Simulation summary

formula & symmetry & system & theory & remark & one-third of the trace of the high-frequency dielectric tensor & mean long-wavelength refractive index \\
\hline
Ga3AlPAs3 & Pmm2 & +0.5% biaxial strain in the (001) plane & GGA-PBEsol & doubtful & 11.93 & 3.454 \\